First-principles data

Compound & Space group & Case & Method & Result \\
\hline
bismuth orthosilicate & #220 & Si-site Mo (Mo_Si), 1-in-6 replacement & DFT-r2SCAN & ΔE_sub 5.09 eV \\
β1-potassium hexafluorouranate(IV) & - & K-site Ca (Ca_K), 25% Ca-doped & DFT-r2SCAN & theoretical largest spacing between adjacent energy levels near the Fermi level 4.291 eV; theoretical highest occupied to lowest unoccupied eigenvalue gap 0.000 eV \\
Ru₂V₃(110) slab & #123 & t_film = 6.3 Å & MACE-MPA-0 (machine-learned potential) & γ_surf 2.26 J/m2 \\
Cr23C6 & Fm-3m & Cd substituting for Cr (4-fold site), 1 in 23 & optB86b-vdW & mean density of states in a window of roughly ±0.4 eV centred on EF 0.908 states/eV per atom \\